## monoclinic HfO2 [P21/c], W on Hf's site next to interstitial O, charge +1, spin 1/2, about C1 symmetry, nucleus: Hf with 8 O at 2.05 to 2.36 Å, 2.11 Å from the atom with the most spin
DD-PBE0 on HSE06 geometries results
remark: this charge is never the stable one; the isotropic part lacks core polarization
isotropic hyperfine coupling constant of ¹⁷⁷Hf: -26.4 MHz
dipolar ¹⁷⁷Hf hyperfine coupling constant T (A∥ = a_iso + 2T): -0.61 MHz